Computed values

We ran BLYP on Au3 C6 Li1 Na2 (R32, #155) and found that its formation enthalpy is -0.13 eV per atom.
When As2 Cu2 K1 Na3 (Pm, #6) is calculated with DFT (r2SCAN), the formation enthalpy is -0.44 eV per atom.
When AlB2-type ZrB2 (P6/mmm) is calculated with rev-vdW-DF2, the formation enthalpy is -1.05 eV per atom. Measurements on ZrB2 (P6/mmm) find a formation enthalpy of -78 kcal/mol (hexagonal).
We ran hybrid DFT (HSE06) on Pt2B (Pnnm) and found that its formation enthalpy is -0.37 eV per atom.